[HSE06-D3(BJ)//r2SCAN+rVV10] H-covered Si(110) with one adatom bound to each topmost Si, etch step (*Si)(*SiH)SiF2 + F2(g) → (*SiH)SiF3 + *SiF (F2 breaking the Si-Si back bond; once the site has reacted with 1 HF), 1.25 nm² cell (remark: its k-points omit Γ, so the gap may be too wide): calculated thin-slab energy gap before the reaction step, taking surface states into account = 2.49 eV, E_HOMO − E_vac of the slab before reaction = -5.75 eV, slab LUMO energy vs. vacuum before the reaction step = -3.26 eV, calculated thin-slab band gap including surface states after the reaction step and removal of any gaseous product = 2.52 eV, highest occupied eigenvalue of the reacted slab, referenced to the vacuum level, with no gas-phase products present = -6.12 eV, lowest unoccupied orbital energy ε_LUMO of the slab relative to E_vac (post-step, any volatile product removed) = -3.60 eV